Computed values

Crystal  Symmetry  Method  Remark  Effective mass of electrons [m_e]
MgCd4Se5  R3m  mTASK  -  0.18
rhombohedral CaGeO₆Y₂  R3̄  r²SCAN  -  0.55
tetragonal AlGaS₄Sr  P4/nbm  r²SCAN  -  0.40
rhombohedral BeCd₃S₂Te₂  R3m  SCAN  -  0.13
tetragonal AgIn₂LiSe₄  I4̄  PBEsol+D3  -  0.11
hexagonal K₃P₂SbSr₃  P6̄2m  r²SCAN  -  0.18
Ga3Al4As7  I-4m2  HSE  -  0.12
trigonal Br₆InRbSn  P312  LDA  -  0.85
tetragonal Cs₃O₄Re  I4̄2m  LDA  doubtful  1.61
AlFBrI  R3m  r2SCAN+rVV10  -  0.84
orthorhombic O₃Sr₂Zn  Immm  GGA-PBEsol  doubtful  0.39
Mg6SnO8  Fm-3m  PBEsol+D3(BJ)  -  0.34
CsLiZn2P2  P-3m1  mBJ  -  0.50
rhombohedral O₆SiSn₂Zr  R3  rVV10  -  0.99
cubic Ba₂O₆ScV  Fm3̄m  mBJ  -  1.29
monoclinic BiIn₂S₂Sb  Cm  r2SCAN+rVV10  -  0.17
trigonal CsF₆KPb  P3m1  r²SCAN  -  1.00
cubic ordered InP₀.₈₇₅As₀.₁₂₅  F4̄3m  r2SCAN+D4  -  0.07
tetragonal HfSe₄Sr₂  I4/mmm  OFR2  -  0.22
monoclinic ordered Al₀.₅In₀.₅VO₄  C2/m  r²SCAN  doubtful  4.85
rhombohedral BiCa₂NbO₆  R3̄  LDA  doubtful  0.86
rhombohedral CsH₂NaPd  R3m  r²SCAN  -  0.79
Al7PAs6  R3m  r²SCAN  -  0.32
rhombohedral Be₃Hg₂SSe₄  R3m  r²SCAN  doubtful: the gap is so narrow that the bands may be inverted  0.08
YInCO  R-3m  LDA  -  0.24
triclinic ordered Ba₀.₅Ca₀.₅Ge₂Se₅  P1  r²SCAN  -  0.40
tetragonal CuO₂Rb₅Te  P4/mmm  WC  -  0.47
MgHgS2  R-3m  r²SCAN  -  0.29
cubic O₆RuSr₂Tl  Fm3̄m  HSE  not the ground state  0.25
trigonal BiBr₆MgTl  P312  LAK  -  1.02
triclinic Mg₆S₂SeTe₃  P1  HISS  -  0.22
TaNiGa  F-43m  LDA  doubtful: the gap is so narrow that the bands may be inverted  0.24